Calculations on K2NiP2 in Cmcm, orthorhombic with r²SCAN+rVV10 yield a bulk elastic modulus of 30 GPa.
With r²SCAN+rVV10, we obtain for BaSrAuAs in F-43m, cubic a bulk elastic modulus of 45 GPa.
Calculations on Ti7Pd9Sb9 in C2, monoclinic with PBEsol yield a bulk elastic modulus of 121 GPa.
With r2SCAN, we obtain for gallium monosulfide (GaS) in Pnma, orthorhombic a bulk elastic modulus of 26 GPa. Measurements on GaS (P63/mmc) find a bulk modulus of 37 GPa.
Calculations on Si12C13P in I-4, tetragonal with r2SCAN yield a bulk elastic modulus of 230 GPa.
Calculations on WMoSi4 in P4/mmm, tetragonal with r2SCAN yield a bulk elastic modulus of 227 GPa.
Calculations on lead(II) tellurate (PbTeO4) in P2_1/c, monoclinic with r2SCAN yield a bulk elastic modulus of 73 GPa.
With r2SCAN, we obtain for AgTaTeO6 in Imma, orthorhombic a bulk elastic modulus of 137 GPa.
Calculations on Mn3FeNi6 in C2/m, monoclinic with r2SCAN yield a bulk elastic modulus of 169 GPa.
Calculations on Hf4WMoTe4 in Cmmm, orthorhombic with r²SCAN+rVV10 yield a bulk elastic modulus of 64 GPa.
With r2SCAN, we obtain for AgCuGeSe3 in Cc, monoclinic a bulk elastic modulus of 59 GPa.
Calculations on CaLa2CeN4 in C2/m, monoclinic with r2SCAN yield a bulk elastic modulus of 123 GPa.
Calculations on Ni3Rh8 in C2/m, monoclinic with r2SCAN yield a bulk elastic modulus of 248 GPa.
With r2SCAN, we obtain for TiSnF6 in R-3, rhombohedral a bulk elastic modulus of 10 GPa.
Calculations on Y2Sc4SiS5 in Cmmm with r2SCAN yield a bulk elastic modulus of 94 GPa.
With r2SCAN, we obtain for Al2Th2O5S2 in I4/mmm, tetragonal a bulk elastic modulus of 131 GPa.